Task: estimate the HSE12 result for the point defect I_Se (site 4 of 4) in MgZnSSe (Pm) (1 of 8 replaced).
Answer: theoretical largest spacing between adjacent energy levels near the Fermi level 1.568 eV, theoretical ε(lowest unoccupied) − ε(highest occupied) 0.470 eV, total magnetic moment per cell 0.982 μ_B and largest single-site spin moment (m_max) 0.169 μ_B